| crystal | symmetry | system | theory | result |
|---|---|---|---|---|
| (1 0 0) HfSe2S surface | P21/m | - | r²SCAN+rVV10 | surface energy 0.33 J/m² |
| KGdC2O6 | C2/c | - | DFT-r2SCAN | shear modulus 25 GPa; Young's modulus 65 GPa |
| (1 0 1) Sn3LiSe4 surface | I4/mmm | - | RPBE | work function 4.61 eV |
| Zn3CdS4 | P-43m | N(i) | the study of a defect (r²SCAN, against HSE06's band edges) | defect's formation energy in mid-gap, under the growth that favours it 4.43 eV; interstitial's formation energy in mid-gap, from its element 3.40 eV |